Computed values

When a surface Al atom (bonded to F and 3 O; 1.6 Å below the adsorbate-free surface's top heavy atom) beside intact adsorbed AlMe2(OiPr) on amorphous Al2O3 with 7.2 F per nm² (coverage 0.90 per nm²) is calculated with HSE06 ΔSCF on r2SCAN+rVV10 geometries (remark: its lab check passed, but had no case like this; one small patch, and a learned potential made the glass; the surface is metastable, as it has a lower form; its calibration, in a metal, may not carry over; a bond of the surface opens), the core-level Al 2p3/2 binding energy (from the vacuum level of the adsorbate-free surface, calibrated to one measured line) is 81.09 eV. We ran HSE06 ΔSCF on r2SCAN+rVV10 geometries on a surface Al atom (bonded to 3 N and F; 1.8 Å below the adsorbate-free surface's top heavy atom; one of 2 alike) beside intact adsorbed HBr on partially F-terminated AlN(0001) (three F to every four top Al atoms) (adsorbed at an areal density of 1.00/nm²) (remark: its lab check passed, but had no case like this; the slab has an unscreened polarization field; the slab's own field lowers the top's lines by roughly 0.55 eV against the substrate's; its calibration, in a metal, may not carry over; at best metastable, as a reacted form is lower; a bond of the surface opens) and found that its core-level Al 2p3/2 binding energy (from the vacuum level of the adsorbate-free surface, calibrated to one measured line) is 80.99 eV. We ran RPBE ΔSCF on r2SCAN+rVV10 geometries on a surface Al atom (bonded to 9 Al, and to C of the adsorbate; 0.1 Å above the adsorbate-free surface's top heavy atom) beside the adsorbed product of the step W(CO)6 → W(CO)5* + CO* on pristine Al(111) (adsorbed at an areal density of 0.91/nm²) (remark: its lab check passed, but had no case like this; the product may have lower forms) and found that its core-level Al 2p3/2 binding energy (from the Fermi level, calibrated to one measured line) is 72.93 eV and its core-level Al 2p3/2 binding-energy shift (relative to the substrate's own line) is 0.29 eV. When an Al atom (bonded to O and 2 C, and to 2 Cu of the surface) of intact adsorbed AlMe2(OiPr) on bare Cu(111) (coverage 0.67 per nm²) is calculated with PBEsol ΔSCF on r2SCAN+rVV10 geometries (remark: its lab check passed, but had no case like this; its calibration, in a metal, may not carry over), the core-level Al 2p3/2 binding energy (from the Fermi level, calibrated to one measured line) is 72.28 eV.